First-principles data

Crystal	System	Method	Remark	Thermochemical threshold energy at 0 K [eV]
the gas-phase dissociative electron attachment e⁻ + PFBr → PBr + F⁻	-	B2GP-PLYP-D3(BJ)//ωB97X-D3(BJ)	not checked against measurements	1.36
gas-phase ion-pair formation e⁻ + TeCl(NMe2) → Te(NMe2)⁺ + Cl⁻ + e⁻	-	CCSD(T)//ωB97X-D3(BJ)	not checked against measurements	6.56
gas-phase dissociative ionization e⁻ + ZnMe(SiMe3) → ZnMe + SiMe3⁺ + 2 e⁻	-	B2GP-PLYP-D3(BJ)//ωB97X-D3(BJ)	not checked against measurements	9.03
the gas-phase dissociative electron attachment e⁻ + IrCl(PF3)2 → Ir(PF3)2 + Cl⁻	-	r²SCAN-D4//ωB97X-D3(BJ)	not checked against measurements	1.02
gas-phase dissociative ionization e⁻ + Mo(NtBu)2Cl → Mo(NtBu)2⁺ + Cl + 2 e⁻	-	PBE0-D3(BJ)//ωB97X-D3(BJ)	not checked against measurements	10.89
gas-phase dissociative electron attachment e⁻ + BCl2(SMe) → BCl(SMe)⁻ + Cl	-	r²SCAN-D4//ωB97X-D3(BJ)	not checked against measurements	4.07
gas-phase ion-pair formation e⁻ + PH2(OSiMe3) → PH2⁻ + OSiMe3⁺ (rearranged) + e⁻	-	ωB97M-V//ωB97X-D3(BJ)	not checked against measurements	8.71
dissociative ionization of gaseous Fe(CO)$_4$(NH$_3$) to Fe(CO)$_4$⁺ + NH$_3$ + 2e⁻ by electron impact	-	PBE0-D3(BJ)//ωB97X-D3(BJ)	not checked against measurements; the double hybrid and the other functionals disagree; a ground state's spin is unsure	8.21
gas-phase ion-pair formation e⁻ + ReO2Me → Re(O)Me⁺ + O⁻ + e⁻	-	PBE0-D3(BJ)//ωB97X-D3(BJ)	not checked against measurements; a ground state's spin is unsure	13.56
reaction NbF$_3$(g) + e⁻ → NbF$_2$⁺(g) + F(g) + 2e⁻	-	ωB97M-V//ωB97X-D3(BJ)	not checked against measurements; a ground state's spin is unsure	13.65
gas-phase dissociative electron attachment e⁻ + MeCN → CH2CN⁻ + H	parent molecule: acetonitrile	PBE0-D3(BJ)//ωB97X-D3(BJ)	not checked against measurements	2.45
dissociative (e,2e) reaction of gas-phase LaI$_3$ leading to neutral LaI$_2$ and the I⁺ ion	-	r²SCAN-D4//ωB97X-D3(BJ)	not checked against measurements; includes a large, rough spin-orbit shift	14.24